Co₃Si (space group Pm3̄m), (111)-plane biaxial strain: -0.75%
functional: PBEsol
net moment: 0.26 μB per atom